Q: What does r2SCAN give for Zn migration by the vacancy mechanism in W2C (P-31m) (on W's site, paired with a vacancy of W) (remark: this method missed its lab check)?
A: The Q at fixed vacancy concentration is 2.72 eV.

Q: What does optB86b-vdW on r2SCAN geometries give for vacancy-mediated rhenium diffusion in RuTi (Pm-3m) (occupying the Ti lattice site, associated with a missing Ti atom) (remark: the same calculation in r2SCAN missed its lab check; may not be converged with the cell's size)?
A: The Q at fixed vacancy concentration is 3.33 eV.

Task: estimate the PBEsol on r2SCAN geometries result for vacancy-mediated zinc diffusion in V2AlC (P6_3/mmc) (occupying the Al lattice site, associated with a missing Al atom) (remark: the same calculation in r2SCAN missed its lab check).
Answer: Q at fixed vacancy concentration 0.84 eV

Q: What does r2SCAN give for vacancy-mediated palladium diffusion in NiSi2 (Fm-3m) (occupying the Si lattice site, associated with a missing Si atom) (remark: this method missed its lab check; a lower, disordered structure isn't counted; may not be converged with the cell's size)?
A: The Q at fixed vacancy concentration is 2.03 eV.